DFT results

A substitutional Mg impurity at the Hf site complexed with a substitutional Y impurity at the Hf site (Mg_Hf–Y_Hf) in monoclinic HfO2 [P21/c] (charge 0, spin 1/2, about C1 symmetry, nucleus: O with 3 Hf at 2.05 to 2.14 Å, 3.28 Å from the atom with the most spin) was studied in hybrid DFT (HSE06), where its ¹⁷O principal hyperfine coupling constant (smallest in magnitude) equals -2.44 MHz, its ¹⁷O principal hyperfine coupling constant (middle by magnitude) equals -2.58 MHz, its ¹⁷O HFC principal value A_ii (greatest in magnitude) equals -40.4 MHz and its core spin-polarisation contribution to A_iso(¹⁷O) equals 10.6 MHz.